{"formula": "AgZn₅", "sg": "P-62m, no. 189", "xc": "PBEsol+D3(BJ)", "density of states within about 0.2 eV of the Fermi level [states/eV per atom]": 0.161}